DFT results

[HISS] missing O atom with F added, near the boundary of amorphous La₂O₃ on amorphous SiO₂, depth in a-La₂O₃ = 3.1 Å, relative to interface 1 (remark: one site in one model; the glass itself may hold the carrier; the same calculation in HSE06 missed its lab check): transition level above valence band of amorphous La2O3 (+1/0) = 4.65 eV, transition level above valence band of amorphous La2O3 (0/-1) = 4.98 eV